With r2SCAN+SOC, we obtain for InGa4P5 (R3m) a hole mass (harmonic mean over directions) of 0.305 m_e.

With PBEsol, we obtain for Li2TlBiBr6 (R-3) a hole mass (harmonic mean over directions) of 0.663 m_e, a shear modulus (Hill average) of 7.64 GPa, a Young's modulus (Hill average) of 19.53 GPa, an elastic constant C11 of 29.62 GPa and an elastic constant C12 of 10.06 GPa.

Calculations on CsRbHfBr4I2 (Cm) with PBEsol (remark: doubtful) yield a hole mass (harmonic mean over directions) of 1.164 m_e.

Calculations on YSbO3 (R3m) with r2SCAN (remark: doubtful) yield a hole mass (harmonic mean over directions) of 2.158 m_e.

With mBEEF, we obtain for Cd2SnSiN4 (I-4) a hole mass (harmonic mean over directions) of 1.042 m_e.

With LDA, we obtain for Rb2Na2SeTe (P4mm) (remark: doubtful) a hole mass (harmonic mean over directions) of 1.044 m_e.

With r2SCAN, we obtain for CsRbSr2As2 (P4mm) a hole mass (harmonic mean over directions) of 0.778 m_e.

Calculations on LiCaBN2 (I-4m2) with LDA (remark: doubtful) yield a hole mass (harmonic mean over directions) of 3.294 m_e.

Calculations on LiMgHgSb (F-43m) with r2SCAN yield a hole mass (harmonic mean over directions) of 0.105 m_e.

With vdW-DF2, we obtain for AlGa3O4 (P1) a hole mass (harmonic mean over directions) of 0.603 m_e and an energy of mixing from GaO and AlO in the Imm2 structure of -35.88 meV/atom.

Calculations on SrCaAsBr (R3m) with mBEEF yield a hole mass (harmonic mean over directions) of 0.796 m_e.

Calculations on Al3BP3As (Pmm2) with mBEEF (remark: doubtful) yield a hole mass (harmonic mean over directions) of 0.486 m_e.

Calculations on LaPtSbO6 (P312) with TASK (remark: doubtful) yield a hole mass (harmonic mean over directions) of 2.278 m_e.

With mBJ, we obtain for Sc2CS (R3m) a hole mass (harmonic mean over directions) of 0.570 m_e.

With r2SCAN+D3(BJ), we obtain for BaSe2 (I4/mmm) a hole mass (harmonic mean over directions) of 0.750 m_e.

With vdW-DF2, we obtain for Fr3CsCuBr3 (Amm2) (remark: doubtful) a hole mass (harmonic mean over directions) of 2.188 m_e.

Calculations on SrCaSn2N4 (P4mm) with r2SCAN (remark: doubtful) yield a hole mass (harmonic mean over directions) of 0.769 m_e.

With PBEsol, we obtain for Ba2AuP (R-3m) (remark: doubtful) a hole mass (harmonic mean over directions) of 1.902 m_e.

Calculations on MgHgZn2S4 (P3m1) with r2SCAN yield a hole mass (harmonic mean over directions) of 0.506 m_e.

Calculations on FeBiTe (P21/c) with MS0 yield a hole mass (harmonic mean over directions) of 0.394 m_e.

Calculations on Ga5N3O3 (Pmm2) with LDA (remark: doubtful) yield a hole mass (harmonic mean over directions) of 2.133 m_e.

Calculations on InSiTe3 (C2/m) with MVS yield a hole mass (harmonic mean over directions) of 0.480 m_e.

Calculations on Al4SeS3Cl4 (P1) with revTPSS yield a hole mass (harmonic mean over directions) of 2.008 m_e.

Calculations on In2Al2GaP4As (Imm2) with PBEsol yield a hole mass (harmonic mean over directions) of 0.330 m_e, a shear modulus (Hill average) of 39.39 GPa, a Young's modulus (Hill average) of 100.6 GPa, a highest zone-centre vibration of the computed cell of 432.1 cm⁻¹, an energy of mixing from In2Al3P4As and In2Ga3P4As in the Imm2 structure of -3.138 meV/atom and a Poisson's ratio (Hill average) of 0.277.